Crystal & Symmetry & System & Functional & Remark & Result \\
\hline
Tl2HfSe3 & P21/m & Gd on Hf's site & r2SCAN+rVV10 with HSE06 band edges & 4f levels left out & (0/1-) acceptor level above the valence band 0.01 eV; (0/1-) acceptor level below the conduction band 1.02 eV \\
beryllium diphosphide (BeP$_{2}$) & P2$_{1}$/c & - & r2SCAN+SOC & - & 900 K thermoelectric power (TEP) without doping 7 uV/K \\
LaAuTe$_{2}$ & Pbcm & - & r2SCAN+rVV10 & - & magnitude of the Au quadrupole coupling constant 497 MHz; frequency of the uppermost Au NQR line 254 MHz \\
Ba2MnGaS5 & Cmc21 & - & r2SCAN+rVV10 & - & antiferromagnetic ordering temperature 28 K; mean-field transition temperature T$_{MF}$ 82 K; Curie-Weiss temperature θ$_{CW}$ 72 K; max. magnon speed 1.2 km s⁻¹ \\